DFT results

crystal  symmetry  experiment  theory  remark  result
K$_{3}$InPa$_{2}$Te$_{6}$  C2/m, No. 12  -  r2SCAN+rVV10  -  average electron effective mass 14.00 m_0
Pb$_{2}$HgNpO$_{6}$  R3, No. 146  -  DFT (r2SCAN)  -  E$_{form}$ -1.77 eV atom⁻¹
Sr$_{2}$HfPd$_{3}$Sb$_{4}$  P$\bar{4}$m2, No. 115  -  DFT (r2SCAN)  -  reflectivity (450 nm) 38 %; reflectivity (550 nm) 38 %; reflectivity (633 nm) 42 %; reflectivity (650 nm) 43 %
YPdSn  Pnma, No. 62  -  DFT (r2SCAN)  -  partial DOS of Y 4d states at E$_{F}$ per eV and Y atom 0.56; partial DOS of Pd 4d states at E$_{F}$ per eV and Pd atom 0.21; partial DOS of Sn 5s states at E$_{F}$ per eV and Sn atom 0.021; partial DOS of Sn 5p states at E$_{F}$ per eV and Sn atom 0.42
Mg4RhCu  I422  -  DFT (r2SCAN)  metallic, and in good metals electrons carry most of the heat  bulk/shear modulus ratio 1.89; longitudinal sound velocity 5.35 km/s; shear sound velocity 2.98 km/s; average elastic wave velocity v$_{m}$ 3.32 km/s; T$_{D}$ 377 K; κ$_{ph}$,min 0.92 W/(m K)
CaGaAs  Pnma, No. 62  -  DFT (r2SCAN)  -  C44 32.3 GPa; C55 29.9 GPa; C66 34.4 GPa
MgZn3S4  I-42m  -  DFT (r2SCAN)  -  effective mass of conduction electrons within the a–b plane 0.23 m_0; effective mass of electrons along the crystallographic c axis 0.23 m_0
Y$_{3}$PdZn$_{2}$  P$\bar{3}$m1, No. 164  -  DFT (r2SCAN)  -  bulk modulus B$_{0}$ 75 GPa
BaZnSn  P$\bar{6}$m2, No. 187  -  DFT (r2SCAN)  -  reflectivity (450 nm) 43 %; reflectivity (550 nm) 32 %; reflectivity (633 nm) 44 %; reflectivity (650 nm) 48 %
Bi$_{2}$Sb$_{2}$Te$_{3}$Se$_{3}$  R3m, No. 160  -  hybrid DFT (HSE06)  -  theoretical smallest direct band-gap energy E$_{g}$,dir 0.54 eV; bandgap calculated with spin–orbit coupling (SOC) 0.06 eV; theoretical smallest direct gap including spin–orbit coupling (SOC) 0.06 eV
YMg$_{3}$Ag$_{2}$  C2/m, No. 12  -  DFT (r2SCAN)  -  n(Y 4d) per atom summed over filled states 2.4; occupied Y 4d band center relative to the Fermi level -1.71 eV; n(Ag 4d) per atom summed over filled states 9.8; occupied Ag 4d band center relative to the Fermi level -5.38 eV
CaVMnP2  I-4m2  -  DFT (r2SCAN)  -  n(V 3d) per atom summed over filled states 4.0; occupied V 3d band center relative to the Fermi level -2.02 eV; n(Mn 3d) per atom summed over filled states 5.7; occupied Mn 3d band center relative to the Fermi level -2.82 eV; n(P 3p) per atom summed over filled states 4.2; occupied P 3p band center relative to the Fermi level -3.71 eV
Nb$_{12}$CuSn$_{3}$  Pmmm, No. 47  -  DFT (r2SCAN)  -  nearest-neighbour Nb–Nb distance 2.47 angstrom; shortest Nb–Cu bond length 2.86 angstrom; shortest Nb–Sn bond length 2.91 angstrom
Li3CeSe3  R-3  -  r2SCAN shifted to the HSE06 gap  -  refractive index in the long-wavelength limit 2.00; high-frequency dielectric constant ε$_{∞}$ 4.01; 589 nm refractive index 2.05; static electronic birefringence 0.017; double refraction for 589 nm light 0.018; V$_{d}$ 30
Li$_{2}$PbCeBr$_{8}$  P$\bar{1}$, No. 2  -  r2SCAN+rVV10  -  average Li Bader charge 0.90 e; average Pb Bader charge 1.22 e; average Ce Bader charge 2.05 e; average Br Bader charge -0.63 e
Sr2Pt2Sn  Immm  -  DFT (r2SCAN)  -  real permittivity ε′ at 633 nm -1.7; dielectric loss factor ε″ at 633 nm wavelength 11
CaCrCoP$_{2}$  I$\bar{4}$m2, No. 119  -  DFT (r2SCAN)  -  maximum sphere-projected spin moment 2.24 μ_B
Ba3MgGe2O8  P-3  -  DFT (r2SCAN)  -  valence-band separation E$_{v1}$ − E$_{v2}$ 0.02 eV
hexagonal CePO$_{4}$  -  -  r2SCAN+U  -  effective mass of conduction electrons within the a–b plane 37 m_0
Fe$_{3}$O$_{4}$  P2$_{1}$, No. 4  Fe3O4 (magnetite, Fd-3m): saturation moment per atom = 0.586 μB (0 K)  r2SCAN+U  -  total magnetic moment per atom 0.71 Bohr magnetons per atom
Zn2Al7  P-31m  -  DFT (r2SCAN)  -  C11 140 GPa; C12 70.1 GPa; C13 62.8 GPa; C33 152 GPa; C44 33.1 GPa; C15 2.9 GPa
Gd$_{2}$Ti$_{2}$O$_{5}$Te$_{2}$  I4/mmm, No. 139  -  r2SCAN+rVV10  -  maximum sphere-projected spin moment 6.90 μ_B
CuGa(SO$_{4}$)$_{2}$  C2/m, No. 12  -  DFT (r2SCAN)  -  m*$_{DOS}$ (electrons) 0.56 m_0; N$_{c}$ at 300 K 1.1e+19 cm⁻³; energy separation to the next conduction band 2.36 eV; hole effective mass 14 m_0; hole density-of-states effective mass 18 m_0; 300 K effective density of valence-band states N$_{V}$ 2e+21 cm⁻³
La$_{3}$CoSb  Pm$\bar{3}$m, No. 221  -  r2SCAN+rVV10  -  volume per atom 28.8 Å3/atom